DFT results

ordered Mg0.25Zn0.75Se (#215), Ar in an interstitial position, chemically ordered alloy, growth conditions giving the lowest formation energy, Δμ(Ar) = 0 eV with respect to elemental Ar by r2SCAN with HSE06 band edges (remark: a lower state may be missing; the guest may have taken a host atom's site; not checked against measurements) => formation energy in the +2 charge state with the Fermi level at the valence band maximum 2.07 eV
rhombohedral barium titanate, Au substitutional on Ti, best-case growth conditions for incorporation, μ_Au = 0 eV and μ_Ti = -8.9 eV with the elemental standard states as zero by r2SCAN with HSE06 band edges (remark: not checked against measurements) => formation energy in the +1 charge state with the Fermi level at the valence band maximum 0.54 eV, formation energy in the 0 charge state with the Fermi level at the valence band maximum 2.31 eV, formation energy in the -1 charge state with the Fermi level at the valence band maximum 4.19 eV, formation energy in the -2 charge state with the Fermi level at the valence band maximum 6.52 eV, formation energy in the -3 charge state with the Fermi level at the valence band maximum 9.37 eV, energy of defect formation with the Fermi level at the gap centre 2.21 eV
Mg3CdTe4 (P-43m), P on Mg's site, an ordered alloy, in the growth that favours it most, with chemical potentials relative to the elements of -0.01 eV for P and -1.96 eV for Mg by r2SCAN+rVV10 with HSE06 band edges (remark: not checked against measurements) => formation energy in the +2 charge state with the Fermi level at the valence band maximum 0.51 eV, formation energy in the +1 charge state with the Fermi level at the valence band maximum 0.78 eV, formation energy in the 0 charge state with the Fermi level at the valence band maximum 2.34 eV, formation energy in the -1 charge state with the Fermi level at the valence band maximum 4.34 eV, formation energy in the -2 charge state with the Fermi level at the valence band maximum 6.80 eV, formation energy in the -3 charge state with the Fermi level at the valence band maximum 9.63 eV
alpha-beryllium oxide, Fe in an interstitial position, chemical potentials referenced to the elemental phases by HSE06 (remark: a lower state may be missing; the guest may have taken a host atom's site; a hybrid suits this metal reservoir poorly; not checked against measurements) => formation energy in the +3 charge state with the Fermi level at the valence band maximum -2.35 eV, formation energy in the +2 charge state with the Fermi level at the valence band maximum -0.76 eV, formation energy in the 0 charge state with the Fermi level at the valence band maximum 9.93 eV